formula; symmetry; theory; calculated band-gap energy [eV]
TiCr5Ga2; P-4m2; DFT-LDA; 0.00